Simulation summary

cubic V23C6 in Fm-3m
functional: r2SCAN
bulk modulus B0: 238 GPa

V2CrB2 in P4/mbm
functional: r2SCAN
bulk modulus B0: 264 GPa

monoclinic NpPO4F in P2_1/c
functional: r2SCAN
bulk modulus B0: 118 GPa

tetragonal Ga6PdY in P4/mmm
functional: r2SCAN
bulk modulus B0: 89 GPa

monoclinic GaAuSe2 in Cc
functional: r²SCAN+rVV10
bulk modulus B0: 35 GPa

tetragonal Al6Zn2Sr in P4/mmm
functional: r2SCAN
bulk modulus B0: 71 GPa

huntite-type DyAl3B4O12
functional: r2SCAN
bulk modulus B0: 207 GPa

hexagonal ZrTe2 in P6_3mc
functional: r²SCAN+rVV10
bulk modulus B0: 26 GPa